| crystal | space group | system | theory | remark | nearest-neighbour Au–B distance, charge state +1 [Å] | nearest-neighbour Au–B distance, charge state -3 [Å] |
|---|---|---|---|---|---|---|
| monoclinic B4C | Cm | Au_i center | DD-RSH-CAM | this charge state isn't settled | 2.00 | 1.92 |